Within DFT-r2SCAN, a Ga atom (bonded to 5 O; 3.16 Å from the defect) at an O vacancy holding one H (charge +1; as H on metal; the missing O was bonded to 3 Ga; nearest metals Ga at 1.5 Å, Ga at 1.9 Å, Ga at 3.4 Å, Ga at 3.6 Å and Ga at 3.6 Å) in a-In-Ga-O (cation ratio In:Ga = 1:5) (remark: not checked against measurements; a learned potential made the glass; includes a lasting rearrangement of the glass; without the cell's charged background, about 0.2 eV higher per unit of positive charge; with the core hole its sign may differ) is found to have an initial-state ΔBE(Ga 1s) vs. the Ga mean in the defect-free film of 0.13 eV and a ΔEB(Ga 1s, initial state) with respect to the same site in the defect-free cell of -0.08 eV.
A Ga atom (bonded to 4 O; 3.93 Å from the defect) at interstitial H (charge -1; as a hydroxyl; nearest metals Ga at 2.4 Å, Ga at 2.6 Å, In at 2.6 Å, Ga at 2.7 Å and In at 3.0 Å) in a-In-Ga-O (cation ratio In:Ga = 1:2) was studied in DFT-r2SCAN (remark: not checked against measurements; a learned potential made the glass; metals trap two of the electrons, and in HSE06 such forms are almost never as stable as charge +1; without the cell's charged background, about 0.2 eV higher per unit of positive charge; with the core hole its sign may differ), where its initial-state ΔBE(Ga 1s) vs. the Ga mean in the defect-free film equals 0.19 eV and its ΔEB(Ga 1s, initial state) with respect to the same site in the defect-free cell equals 0.09 eV.